First-principles data

Within DFT (r2SCAN), LaRhAu2 (#15) is found to have an interband ε2 (3 eV) of 14 and an interband ε2 (5 eV) of 8.5.